First-principles data

compound & symmetry & system & functional & result \\
\hline
ordered Ba$_{0.2}$Ca$_{0.8}$Se & R-3m & wavelength: 355, thickness: 2000, diameter: 80, bias: 5, gap: HSE06, bands: semilocal & a photodiode's simulation (drift-diffusion, with HSE06's gap and AMSET on r2SCAN's bands) & photodiode 3 dB bandwidth 1.75 GHz; quantum efficiency η at λ = 355 nm 100 %; product of 3 dB bandwidth and QE 1.75 GHz; photodiode saturation current density 138.5 A/cm² \\
CsAlSn4Ge & I-4m2 & - & r2SCAN meta-GGA & total magnetic moment per atom 0.00 μB/atom \\